First-principles data

| Formula | Space group | Case | Method | Calculated energy gap [eV] |
|---|---|---|---|---|
| La3Ga2P | Cmmm | - | r²SCAN | 0.00 |
| Y8MnFe3Sc3AlO24 | Cc | - | HSE06 | 2.69 |
| MgMn4Ge3 | Cmcm | - | r²SCAN | 0.00 |
| SbICl2 | P-1 | - | HSE06 | 3.44 |
| AlSnF7 | Imma | - | r²SCAN | 5.93 |
| LiZnIn3Bi4 | R3m | - | r2SCAN+rVV10 | 0.00 |
| CsRbAu2 | I41/acd | - | r²SCAN | 1.09 |
| CsAsTe | I-4 | start: HSE06 | GW (G0W0@HSE06) | 2.79 |
| Mg7Mo2O10 | C2 | - | r2SCAN+U | 2.88 |
| Cs2SiH6 | Fm-3m | - | HSE06 | 3.42 |
| LaYH4 | R-3m | - | r²SCAN | 0.00 |
| rhombohedral K2Sn2O3 | R-3m | - | an optimally tuned hybrid with spin-orbit coupling | 2.37 |
| ScTi3O6 | C2/m | - | r2SCAN+U | 0.67 |
| CoNi5Si3 | P21/m | - | r²SCAN | 0.00 |
| Sr7LaTi2V6O24 | P4mm | - | r²SCAN | 0.00 |
| Sr3Ca3Al4Te2O18 | P321 | - | HSE06 | 3.79 |